formula & symmetry & method & K_0 [GPa] \\
\hline
orthorhombic PdPb & No. 63 & AM05 & 91 \\
tetragonal TaAlW₂Mo₂ & No. 139 & EAM (force field) & 222 \\
La2Y3LuO9 & P3m1 & SevenNet-l3i5 (machine-learned potential) & 129 \\
tetragonal La₂CoLiC & No. 123 & MACE-MPA-0 (machine-learned potential) & 70 \\